First-principles data

Crystal; Symmetry; System; Method; Remark; Result; experiment
Co3PdMn2; P3m1, #156; +4.5% shear, axes [0001] and [11-20]; DFT (PBEsol); -; "density of states N(E) averaged over approximately EF ± 0.2 eV 1.282 states/eV per atom; spin polarization P close to the Fermi level -34.36 %; largest local spin magnetic moment μ_spin 1.718 μ_B; strain energy 6.481 meV per atom; τ_shear 4.105 GPa"; -
Ba2BiNbO6; P4/mmm; -; DFT-LDA; -; density of states N(E) averaged over approximately EF ± 0.2 eV 0.118 states/eV per atom; -
MnCo7; P4/mmm, #123; +2% biaxial strain parallel to (110), zero out-of-plane strain; DFT (PBE); -; "density of states N(E) averaged over approximately EF ± 0.2 eV 1.291 states/eV per atom; spin polarization P close to the Fermi level -73.47 %; largest local spin magnetic moment μ_spin 3.122 μ_B; strain energy 11.72 meV per atom; mean in-plane stress (negative in compression) 7.950 GPa"; -
BaSnCSe; R3m, #160; under 2 GPa; r2SCAN meta-GGA; doubtful; density of states N(E) averaged over approximately EF ± 0.2 eV 0.194 states/eV per atom; -
Cu6ZnGe; P-6m2, #187; under uniaxial strain of +1% in the [0001] direction; DFT-LDA; -; density of states N(E) averaged over approximately EF ± 0.2 eV 0.296 states/eV per atom; -
AuSn8Sb; C222; +4.5% biaxial strain in the (100) plane; r2SCAN+rVV10; doubtful; density of states N(E) averaged over approximately EF ± 0.2 eV 0.518 states/eV per atom; -
Ag2Hg; P6/mmm; -; DFT-LDA; -; "density of states N(E) averaged over approximately EF ± 0.2 eV 0.323 states/eV per atom; average Fermi velocity 11.76 10⁵ m/s"; -
IrMoO5; Amm2, #38; (001) biaxial strain, ε = +1.6%; DFT (PBEsol); -; "density of states N(E) averaged over approximately EF ± 0.2 eV 0.295 states/eV per atom; mean in-plane stress (negative in compression) 8.407 GPa"; -
TiPtSe2Te2; P-3m1, #164; under 4 GPa; DFT (PBEsol); -; "density of states N(E) averaged over approximately EF ± 0.2 eV 0.619 states/eV per atom; largest local spin magnetic moment μ_spin 0.000 μ_B"; -
Fe5Co3PtNi; Amm2, #38; +2% biaxial strain parallel to (001), zero out-of-plane strain; DFT (PBE); -; "density of states N(E) averaged over approximately EF ± 0.2 eV 0.936 states/eV per atom; spin polarization P close to the Fermi level -63.29 %; largest local spin magnetic moment μ_spin 2.810 μ_B"; -
B2 CoFe; Pm-3m; -; r2SCAN meta-GGA; -; "density of states N(E) averaged over approximately EF ± 0.2 eV 0.246 states/eV per atom; average Fermi velocity 7.766 10⁵ m/s; spin polarization P close to the Fermi level 13.21 %; largest local spin magnetic moment μ_spin 3.212 μ_B"; ordered moment = 2.9 μB (for Fe, ordered alloy, neutron diffraction and magnetometer)
LiMgSn; P63/mmc, #194; -; WC; -; density of states N(E) averaged over approximately EF ± 0.2 eV 0.422 states/eV per atom; -
Y2NiAlO6; R-3, #148; +2% biaxial strain parallel to (0001), zero out-of-plane strain; DFT (PBEsol); -; "density of states N(E) averaged over approximately EF ± 0.2 eV 0.345 states/eV per atom; spin polarization P close to the Fermi level 100 %; largest local spin magnetic moment μ_spin 0.755 μ_B; strain energy 11.86 meV per atom; mean in-plane stress (negative in compression) 9.342 GPa"; -
WReS4; P-6m2; at 3 GPa; PW91; -; "density of states N(E) averaged over approximately EF ± 0.2 eV 0.562 states/eV per atom; largest local spin magnetic moment μ_spin 0.000 μ_B"; -
ordered LiSn0.5Si0.5; P63/mmc, #194; under 2 GPa; DFT (PBE); -; density of states N(E) averaged over approximately EF ± 0.2 eV 0.368 states/eV per atom; -
RuIr; P4/mmm, #123; +2.25% shear, axes [001] and [110]; DFT (PBE); -; "density of states N(E) averaged over approximately EF ± 0.2 eV 0.941 states/eV per atom; average Fermi velocity 6.655 10⁵ m/s; strain energy 6.088 meV per atom; τ_shear 6.106 GPa"; -
TiAs; Fm-3m, #225; -4.5% biaxial strain parallel to (001), zero out-of-plane strain; optB88-vdW; -; "density of states N(E) averaged over approximately EF ± 0.2 eV 0.728 states/eV per atom; average Fermi velocity 4.592 10⁵ m/s; strain energy 79.83 meV per atom; mean in-plane stress (negative in compression) -18.37 GPa"; -
CoNiSn2; Pmm2, #25; uniaxial [100] strain of +2.4%, laterally clamped; rVV10; -; "density of states N(E) averaged over approximately EF ± 0.2 eV 0.631 states/eV per atom; average Fermi velocity 2.799 10⁵ m/s; spin polarization P close to the Fermi level -53.32 %; largest local spin magnetic moment μ_spin 0.477 μ_B"; -
ordered W0.5Mo0.5Co3; P-6m2, #187; under 20 GPa; DFT (PBE); -; "density of states N(E) averaged over approximately EF ± 0.2 eV 0.736 states/eV per atom; spin polarization P close to the Fermi level -6.49 %; largest local spin magnetic moment μ_spin 0.314 μ_B"; -
In7Sn; P-6m2, #187; -; DFT (PBE); doubtful; density of states N(E) averaged over approximately EF ± 0.2 eV 0.529 states/eV per atom; -
Nb; -; under 6 GPa; DFT (PBE); -; "density of states N(E) averaged over approximately EF ± 0.2 eV 1.417 states/eV per atom; average Fermi velocity 5.945 10⁵ m/s"; -
HfC; P63/mmc; -; DFT (PBE); -; density of states N(E) averaged over approximately EF ± 0.2 eV 0.227 states/eV per atom; -
MnFeCo6; P4/mmm, #123; (100) biaxial strain, ε = +2.4%; DFT (PBEsol); -; "density of states N(E) averaged over approximately EF ± 0.2 eV 1.575 states/eV per atom; largest local spin magnetic moment μ_spin 2.546 μ_B; strain energy 9.041 meV per atom; mean in-plane stress (negative in compression) 5.583 GPa"; -
Ag2In2Si; Cm, #8; under 4 GPa; DFT (PBEsol); -; density of states N(E) averaged over approximately EF ± 0.2 eV 0.353 states/eV per atom; -